DFT results

Calculations on orthorhombic CuAg3Se2 (Ibam) with PET-OMAD-S (machine-learned potential) (remark: doubtful: it relaxed to a cell whose proportions differ from the given one's by over 8%) yield an energy difference ΔE with respect to the R32 phase of 3.61 meV atom⁻¹.